Calculated properties

Crystal & Space group & Case & Theory & Remark & Result \\
\hline
RuTi & Pm-3m, No. 221 & vacancy-mediated migration of Li, on Ti's site, paired with a vacancy of Ti & r²SCAN & - & Bader charge on Li in the most stable configuration 0.84 e; magnetic moment of Li in the lowest-energy state 0 μB; defect relaxation volume in the ground state -9.5 Å³; d_min(Li-Ru) in the lowest-energy configuration 2.68 Å; d_min(Li-Ti) in the lowest-energy configuration 2.98 Å \\
amorphous GeS2 with one added Li atom & - & charge +1, mean over cells & r²SCAN & a learned potential made the glass; the guest binds to a flaw of the glass in some cells & Q_Bader(Li) at the initial minimum of the migration path 0.91 e; total spin magnetic moment at the initial NEB endpoint 0.0 μB; dNN(Li) in the initial state of migration 2.49 Å; glass strain energy at the initial minimum of the migration path 0.00 eV \\
Ni3Si & Pm-3m, No. 221 & Li hopping between interstitial positions & r²SCAN & - & Bader charge on Li in the most stable configuration 0.77 e; magnetic moment of Li in the lowest-energy state 0 μB; defect relaxation volume in the ground state 13.8 Å³; d_min(Li-Ni) in the lowest-energy configuration 1.88 Å; d_min(Li-Si) in the lowest-energy configuration 2.15 Å \\
lone Li atom on unsupported monolayer 1H-MoS2 with one S vacancy on the upper face, under 6% in-plane biaxial tension & - & where it lands from below & r2SCAN+rVV10 & - & QTAIM charge of Li 0.91 e; μ_Li (Hirshfeld) 0.01 μB; net spin magnetization 1 μB; nearest-neighbour Li–S distance 2.42 Å; nearest-neighbour Li–Mo distance 2.88 Å \\
amorphous Ti42Si8N50 with one added Li atom & - & relaxed from the largest voids, mean over sites & r²SCAN & a learned potential made the glass & Bader charge of Li at the transition state of the easiest hop 0.85 e; volume of the Bader basin of Li at the easiest hop's saddle 3.1 Å³; magnetic moment of Li at the saddle point of the lowest-barrier hop 0 μB; Li nearest-neighbor distance in the transition state of the easiest hop 1.87 Å \\